Calculated properties

crystal  system  theory  remark  oxygen-17 hyperfine interaction tensor eigenvalue closest to zero [MHz]  ¹⁷O HFC principal value A$_{ii}$ (second largest in magnitude) [MHz]  principal component of A(¹⁷O) with the largest absolute value [MHz]  core contribution to the ¹⁷O Fermi contact term [MHz]
monoclinic hafnium(IV) oxide  defect pair of an oxygen vacancy and a substitutional fluorine impurity at the oxygen site (VO–FO), charge -2, spin 1/2, on the O site with 4 Hf at a mean 2.20 Å and the O site with 3 Hf at a mean 2.08 Å, about C1 symmetry, nucleus: O with 3 Hf at 2.02 to 2.11 Å, 3.63 Å from the atom with the most spin  HSE06 hybrid DFT  -  -5.45  -5.48  -11.3  1.13
alpha-quartz silicon(IV) oxide  defect pair of a substitutional magnesium impurity at the silicon site and a substitutional carbon impurity at the oxygen site (MgSi–CO), charge 0, spin 1, about C1 symmetry, nucleus: O with 2 Si at 1.61 to 1.62 Å, 2.84 Å from the atom with the most spin  HSE06 hybrid DFT  the ground state is unsure  -3.20  -4.23  -12.7  2.59